First-principles data

LC-ωPBE-D3(BJ)/SMD//B3LYP-D4 run on H3O⁺-mediated Si–N hydrolysis in the SiN_x cluster model Si(OH)3-NH2 in aqueous acid, microsolvated by 2 extra waters, 1 mol/L etchant, associative route (remark: this method missed its lab check; the change with temperature is unreliable; ωB97M-V's Si-N barriers are far below those from measured etch rates) finished: log10 of the pseudo-first-order Eyring rate constant per bond in s⁻¹ at 80 °C and 1 mol/L etchant = 7.5, log10 of the pseudo-first-order Eyring rate constant per bond in s⁻¹ at 160 °C and 1 mol/L etchant = 8.6
r2SCAN-D4/SMD//B3LYP-D4 run on Ge-Si bond breaking by H2O in the water-solvated GeH(OH)2-SiH3 cluster model of SiGe, microsolvated by 3 additional waters, in pure water, direct adduct-free channel (remark: this method missed its lab check; the change with temperature is unreliable; ωB97M-V's barriers for Ge and SiGe are far above those from measured etch rates) finished: lg(k/s⁻¹) per bond from Eyring theory in pure H2O at 80 °C = -11.1, lg(k/s⁻¹) per bond from Eyring theory in pure H2O at 160 °C = -8.3